First-principles data

Ca3IrAl3Ge2 [P-62m] by r²SCAN -> plasma frequency 3.64 eV, rms Fermi velocity 3.66 ×10⁵ m/s, resistivity times mean free path 16.9 ×10⁻¹⁶ Ω m², lowest plasma frequency 2.93 eV, highest plasma frequency 3.94 eV, resistivity times mean free path along best axis 15.4 ×10⁻¹⁶ Ω m²
La4Ir2In5 [P2/m] by r²SCAN -> interband ε2 (3 eV) 11, interband ε2 (5 eV) 7.9
Y6InAs2Se3 [C2/m] by r2SCAN+rVV10 -> volume 25 Å³ per atom
Cs4RbAg3F12 [I4/mmm] by HSE06 -> calculated band gap 0.0 eV